monoclinic La₂O₂(O₂) (space group C2/m) was studied in r2SCAN, where its average net Bader charge per La atom equals 2.13 e and its average net Bader charge per O atom equals -1.07 e.
Within r2SCAN+U, monoclinic Ce₄CI₂BrCl₂ (space group C2/m) is found to have a Ce spin moment magnitude (with SOC) of 1.01 Bohr magnetons and a total spin moment (SOC included) of 0.00 μB per formula unit.
InPO4·2H2O (space group P21/c) was studied in r2SCAN, where its closest H–O contact distance equals 0.98 Å, its closest P–O contact distance equals 1.54 Å and its closest In–O contact distance equals 2.11 Å.
Experimentally, Sb2OS2 (P-1) has a refractive index of 2.75 (kermesite, at 589 nm, anisotropic crystal). kermesite (Sb₂OS₂) was studied in r2SCAN+rVV10 shifted to the HSE06 gap, where its refractive index n at 39° from [100] (λ = 589 nm) equals 3.08, its 589 nm refractive index for polarization 53° off the c-axis equals 3.14 and its refractive index n along [010] at λ = 589 nm equals 3.34.
Within r2SCAN, monoclinic Ca₆Cu₂Sn₇ (space group C2/m) (remark: metallic, and in good metals electrons carry most of the heat) is found to have a ratio of bulk modulus to shear modulus of 1.59, a longitudinal speed of sound of 4.23 km/s, a shear wave velocity of 2.47 km/s, an average sound speed v_avg of 2.74 km/s, a Debye temp. of 273 K and a glass limit of κ_lat of 0.57 W m-1 K-1.
Within r2SCAN, monoclinic Na₂CdThS₄ (space group P2/m) is found to have an effective hole mass 6° away from the [101] direction of 0.66 m₀, a hole effective mass along b of 1.3 m₀ and an effective hole mass 4° away from the [10−1] direction of 2.7 m₀.
cubic Ba₂MnTiO₆ (space group Fm-3m) was studied in r2SCAN+U, where its mean Ba Bader volume equals 19.6 Å^3, its mean Mn Bader volume equals 6.9 Å^3, its mean Ti Bader volume equals 7.0 Å^3 and its mean O Bader volume equals 11.7 Å^3.
tetragonal Pd₉AuIn₂ (space group P4/mmm) was studied in r2SCAN, where its Im ε_inter at ħω = 0.5 eV equals 144, its Im ε_inter at ħω = 0.75 eV equals 64, its Im ε_inter at ħω = 1 eV equals 38, its Im ε_inter at ħω = 1.25 eV equals 29, its Im ε_inter at ħω = 1.5 eV equals 23 and its Im ε_inter at ħω = 2 eV equals 17.
In the lab, Pd3As (I-4) shows a density of 10.91 g/cm³ (Fe3P type, X-ray density). Within r2SCAN, tetragonal Pd₃As (space group I-4) is found to have an elastic shear modulus of 24.5 GPa, a Young's modulus (Y) of 69.9 GPa, a Poisson ratio of 0.43, a ρ_calc of 10.7 g/cc, a bulk modulus −V(∂P/∂V) of 163 GPa and a universal anisotropy of 1.4.
Within r2SCAN+U, Zn2WO4 (space group C2/c) is found to have an elastic stiffness C46 of -3.4 GPa.
Within r2SCAN+rVV10, triclinic CsSnSeS₂ (space group P-1) is found to have an E above hull of 0.0 meV atom⁻¹, an E_coh of 3.48 eV/atom, a ρ_calc of 4.22 g/cc and a formation energy per atom including spin-orbit coupling of -0.861 eV/atom.
triclinic K₃Pu₂O₅F₂ (space group P-1) was studied in r2SCAN+U, where its average net Bader charge per K atom equals 0.87 e, its average net Bader charge per Pu atom equals 2.55 e, its average net Bader charge per O atom equals -1.21 e and its average net Bader charge per F atom equals -0.82 e.